Computed values

Compound & Space group & System & Functional & Lowest Γ-point phonon frequency excluding acoustic modes (imaginary reported as negative) [cm^-1] \\
\hline
tetragonal calcium iron rhodium phosphide (CaFeRhP2) & I-4m2 & - & MACE-MPA-0 (machine-learned potential) & 140.0 \\
tetragonal calcium lanthanum selenide (CaLaSe2) & P4/mmm & - & PBEsol & 79.03 \\
MgCdGe & F-43m & - & LDA & 141.8 \\
hexagonal uranium rhenium boride (UReB3) & P63/mmc & under biaxial strain of +2.4% in the (0001) plane & SevenNet-l3i5 (machine-learned potential) & 93.23 \\